{"compound": "clean Ir(111) surface", "system": "band of the scissor of NH2 bonded to two Ir (2 modes per cell) at the reacting site after the step N2H4 → NH2* + NH2* (N2H4 dissociates at its N-N bond), cell area 1.0 nm²", "method": "PBEsol", "remark": "such values missed their lab check in r2SCAN+rVV10; the product may have lower forms", "harmonic vibrational frequency (intensity-weighted average) [cm-1]": 1451}
{"compound": "rutile germanium(IV) oxide", "space_group": "P42/mnm", "system": "silicon-vacancy pair (Si_Ge–Va_Ge), charge -2, spin 1, about C1 symmetry, nucleus: Si with 6 O at 1.76 to 1.81 Å, part of the defect, 5.4 Å from the atom with the most spin", "method": "r2SCAN on HSE06 geometries", "local spin population from Voronoi analysis [electrons]": -0.011}
{"compound": "otherwise adsorbate-free InAs(110) surface", "system": "reaction Cl* + H* → HCl(g) (recombinative desorption) at two top atoms that face each other across a trough (In-Cl and As-H), 1.57 nm² surface cell", "method": "transition-state theory on r2SCAN+rVV10", "remark": "this method missed its lab check on barriers; the products lie above the transition state", "log k (base 10, s⁻¹), 400 °C": 9.2, "log k (base 10, s⁻¹), 550 °C": 9.7, "log k (base 10, s⁻¹), 700 °C": 10.1}
{"compound": "Si diffusion along the coherent interface of Rh(111) with Ru(0001)", "system": "domain matching at 1:1 surface unit cells, 0° twist, Ru carrying strains of -0.6% and -0.6%", "method": "PBEsol", "remark": "the same calculation in r2SCAN missed its lab check; an idealized interface", "E(substitutional Si) − E(most stable Si state there) [eV]": 0.00, "excess energy of the Si_Rh–V_Rh defect complex over the most favorable Si state there [eV]": 1.85}